Computed values

KInMo2O8 [P-3m1] by PET-MAD-S 1.6 (machine-learned potential) => elastic constant C44 11.54 GPa, Poisson's ratio (Hill average) 0.309, longitudinal speed of sound in a polycrystal 4.026 km/s, transverse speed of sound in a polycrystal 2.115 km/s, elastic Debye temperature 269.7 K
MoPt4 [R-3m] by EAM (force field) => elastic constant C44 40.66 GPa, Poisson's ratio (Hill average) 0.407, longitudinal speed of sound in a polycrystal 3.988 km/s, transverse speed of sound in a polycrystal 1.581 km/s, elastic Debye temperature 215.5 K
Cr4AgZnO8 [F-43m] by DFT-r2SCAN => elastic constant C44 69.51 GPa, Poisson's ratio (Hill average) 0.386, longitudinal speed of sound in a polycrystal 6.713 km/s, transverse speed of sound in a polycrystal 2.892 km/s, elastic Debye temperature 440.1 K
Ca2SiO4 [I4/mmm], at a pressure of 16 GPa by rigid-ion Morse (force field) => elastic constant C44 74.69 GPa, Poisson's ratio (Hill average) 0.336, longitudinal speed of sound in a polycrystal 9.743 km/s, transverse speed of sound in a polycrystal 4.839 km/s, elastic Debye temperature 745.4 K
Ti2Nb3Co5 [P4/mmm], using the Ti2Nb3Ru5 cell parameters by DFT-PBEsol => elastic constant C44 43.57 GPa, largest spin moment on one atom 1.413 μB
IrRu [P-3m1] by SevenNet-l3i5 (machine-learned potential) => elastic constant C44 93.48 GPa, Poisson's ratio (Hill average) 0.367, longitudinal speed of sound in a polycrystal 5.232 km/s, transverse speed of sound in a polycrystal 2.399 km/s, elastic Debye temperature 332.2 K
Li2SnF6 [R3], on the lattice of Li2PbF6 by PET-MAD-S 1.6 (machine-learned potential) => elastic constant C44 14.78 GPa, Poisson's ratio (Hill average) 0.218, longitudinal speed of sound in a polycrystal 3.787 km/s, transverse speed of sound in a polycrystal 2.274 km/s, elastic Debye temperature 323.6 K
CaMgZn2Al2 [P-3m1] by SevenNet-0 (machine-learned potential) => elastic constant C44 16.51 GPa, Poisson's ratio (Hill average) 0.321, longitudinal speed of sound in a polycrystal 4.606 km/s, transverse speed of sound in a polycrystal 2.366 km/s, elastic Debye temperature 290.0 K
TaSi6C3Ge4 [R3m] by PET-MAD-S 1.6 (machine-learned potential) => elastic constant C44 48.95 GPa, Poisson's ratio (Hill average) 0.288, longitudinal speed of sound in a polycrystal 6.259 km/s, transverse speed of sound in a polycrystal 3.417 km/s, elastic Debye temperature 444.9 K
Sr2AuGa [R3m] by PET-OMat-S (machine-learned potential) => elastic constant C44 7.23 GPa, Poisson's ratio (Hill average) 0.223, longitudinal speed of sound in a polycrystal 2.283 km/s, transverse speed of sound in a polycrystal 1.363 km/s, elastic Debye temperature 136.0 K
CdBeSSe [R3m] by PET-OMat-S (machine-learned potential) => elastic constant C44 16.27 GPa, Poisson's ratio (Hill average) 0.337, longitudinal speed of sound in a polycrystal 4.407 km/s, transverse speed of sound in a polycrystal 2.187 km/s, elastic Debye temperature 262.5 K
Mn4Fe3Ni [I4/mmm] by MEAM (force field) => elastic constant C44 105.5 GPa, Poisson's ratio (Hill average) 0.319, longitudinal speed of sound in a polycrystal 5.554 km/s, transverse speed of sound in a polycrystal 2.863 km/s, elastic Debye temperature 417.7 K
MgScS2 [R-3m] by PET-OMAD-S (machine-learned potential) => elastic constant C44 64.56 GPa, Poisson's ratio (Hill average) 0.261, longitudinal speed of sound in a polycrystal 6.928 km/s, transverse speed of sound in a polycrystal 3.940 km/s, elastic Debye temperature 504.6 K
DySH [P-6m2] by MACE-MPA-0 (machine-learned potential) => elastic constant C44 61.82 GPa, Poisson's ratio (Hill average) 0.222, longitudinal speed of sound in a polycrystal 5.308 km/s, transverse speed of sound in a polycrystal 3.172 km/s, elastic Debye temperature 421.8 K
Sc5Bi4S [I4/mmm] by SevenNet-0 (machine-learned potential) => elastic constant C44 10.86 GPa, Poisson's ratio (Hill average) 0.370
WGeO4 [P-421m] by MACE-MPA-0 (machine-learned potential) => elastic constant C44 99.35 GPa, Poisson's ratio (Hill average) 0.281, longitudinal speed of sound in a polycrystal 6.157 km/s, transverse speed of sound in a polycrystal 3.396 km/s, elastic Debye temperature 506.1 K
CuAl8 [I4/mmm] by PET-OMat-S (machine-learned potential) => elastic constant C44 27.55 GPa, Poisson's ratio (Hill average) 0.348, longitudinal speed of sound in a polycrystal 5.925 km/s, transverse speed of sound in a polycrystal 2.863 km/s, elastic Debye temperature 381.8 K
BaSb [P-62m] by DFT-PBEsol => elastic constant C44 20.59 GPa, Poisson's ratio (Hill average) 0.300, longitudinal speed of sound in a polycrystal 3.125 km/s, transverse speed of sound in a polycrystal 1.670 km/s, elastic Debye temperature 160.2 K
Al2AsSb [R3m] by SevenNet-l3i5 (machine-learned potential) => elastic constant C44 20.95 GPa, Poisson's ratio (Hill average) 0.318, Vickers hardness (empirical estimate) 3.490 GPa, longitudinal speed of sound in a polycrystal 4.738 km/s, transverse speed of sound in a polycrystal 2.446 km/s, elastic Debye temperature 272.0 K
Ta6Pd7 [R-3m], using the Ta6Ni7 cell parameters by PET-OMat-S (machine-learned potential) => elastic constant C44 91.06 GPa, Poisson's ratio (Hill average) 0.365, longitudinal speed of sound in a polycrystal 5.991 km/s, transverse speed of sound in a polycrystal 2.762 km/s, elastic Debye temperature 385.7 K
In5AsAlP7 [R3m] by PET-MAD-S 1.6 (machine-learned potential) => elastic constant C44 27.59 GPa, Poisson's ratio (Hill average) 0.312, longitudinal speed of sound in a polycrystal 4.857 km/s, transverse speed of sound in a polycrystal 2.537 km/s, elastic Debye temperature 291.2 K
In2Ga2N3As [R3m] by PET-OMAD-S (machine-learned potential) => elastic constant C44 38.46 GPa, Poisson's ratio (Hill average) 0.342, Vickers hardness (empirical estimate) 5.958 GPa, longitudinal speed of sound in a polycrystal 5.103 km/s, transverse speed of sound in a polycrystal 2.501 km/s, elastic Debye temperature 331.9 K
Mo2TiSi2C5 [P3m1] by PET-OMat-S (machine-learned potential) => elastic constant C44 26.84 GPa, Poisson's ratio (Hill average) 0.367, longitudinal speed of sound in a polycrystal 7.267 km/s, transverse speed of sound in a polycrystal 3.326 km/s, elastic Debye temperature 487.2 K
CrTi3C2N2 [P3m1] by MACE-MPA-0 (machine-learned potential) => elastic constant C44 69.28 GPa, Poisson's ratio (Hill average) 0.314, longitudinal speed of sound in a polycrystal 8.838 km/s, transverse speed of sound in a polycrystal 4.602 km/s, elastic Debye temperature 717.8 K